Calculated properties

supported Ag_5 cluster on bare TiN(100), lowest heaped or upright form | r2SCAN+rVV10 | d_min(Ag-Ag) in the cluster 2.67 Å | d_min to surface N 2.54 Å | overall charge state of the cluster from Bader charge analysis -0.47 e | total Hirshfeld spin moment of the cluster 0.0 μB | binding energy of the cluster to the surface, relative to the free cluster in the same frozen geometry (positive if bound) 4.56 eV
Ag_6 supported on Si(100)(2×1)-H, two H per dimer (one on each dimer atom), lowest heaped or upright form | r2SCAN+rVV10 | d_min(Ag-Ag) in the cluster 2.61 Å | d_min to surface H 1.79 Å | overall charge state of the cluster from Bader charge analysis 0.03 e | total Hirshfeld spin moment of the cluster 0.0 μB | binding energy of the cluster to the surface, relative to the free cluster in the same frozen geometry (positive if bound) 2.46 eV
adsorbed Ag6 cluster on the basal plane of monolayer 1T-HfS2, lowest heaped or upright form | r2SCAN+rVV10 | d_min(Ag-Ag) in the cluster 2.67 Å | d_min to surface S 2.51 Å | overall charge state of the cluster from Bader charge analysis 1.13 e | total Hirshfeld spin moment of the cluster 0.0 μB | binding energy of the cluster to the surface, relative to the free cluster in the same frozen geometry (positive if bound) 3.88 eV
Ru(0001)-supported Ag2 cluster, lowest flat-lying form | r2SCAN+rVV10 (remark: the program warned about an electronic state) | d_min(Ag-Ag) in the cluster 2.82 Å | d_min to surface Ru 2.74 Å | overall charge state of the cluster from Bader charge analysis 0.03 e | total Hirshfeld spin moment of the cluster 0.0 μB | binding energy of the cluster to the surface, relative to the free cluster in the same frozen geometry (positive if bound) 4.57 eV
a 4-atom Ag cluster on graphene, lowest heaped or upright form | r2SCAN+rVV10 | d_min(Ag-Ag) in the cluster 2.58 Å | d_min to surface C 2.42 Å | overall charge state of the cluster from Bader charge analysis 0.03 e | total Hirshfeld spin moment of the cluster 0.0 μB | binding energy of the cluster to the surface, relative to the free cluster in the same frozen geometry (positive if bound) 0.85 eV
Ag3 cluster on defective freestanding 1L-MoS2, with 1 of every 16 top-face S atoms missing, lowest flat-lying form | r2SCAN+rVV10 (remark: the flat form isn't level) | d_min(Ag-Ag) in the cluster 2.63 Å | d_min to surface S 2.71 Å | overall charge state of the cluster from Bader charge analysis 0.31 e | total Hirshfeld spin moment of the cluster 0.1 μB | binding energy of the cluster to the surface, relative to the free cluster in the same frozen geometry (positive if bound) 3.66 eV
a 4-atom Ag cluster on Ir(111), lowest flat-lying form | r2SCAN+rVV10 | d_min(Ag-Ag) in the cluster 2.83 Å | d_min to surface Ir 2.73 Å | overall charge state of the cluster from Bader charge analysis 0.53 e | total Hirshfeld spin moment of the cluster 0.0 μB | binding energy of the cluster to the surface, relative to the free cluster in the same frozen geometry (positive if bound) 7.63 eV
Ag_6 on clean α-Al2O3(0001), lowest heaped or upright form | r2SCAN+rVV10 | d_min(Ag-Ag) in the cluster 2.65 Å | d_min to surface O 2.28 Å | overall charge state of the cluster from Bader charge analysis 0.04 e | total Hirshfeld spin moment of the cluster 0.0 μB | binding energy of the cluster to the surface, relative to the free cluster in the same frozen geometry (positive if bound) 4.34 eV
5-atom Ag cluster on θ-TaN(0001) with a full layer of NH in the sites of the next N, lowest flat-lying form | DFT (PBEsol) (remark: an idealized termination) | d_min(Ag-Ag) in the cluster 2.63 Å | d_min to surface H 2.58 Å | overall charge state of the cluster from Bader charge analysis -0.21 e | total Hirshfeld spin moment of the cluster 0.0 μB | binding energy of the cluster to the surface, relative to the free cluster in the same frozen geometry (positive if bound) 0.87 eV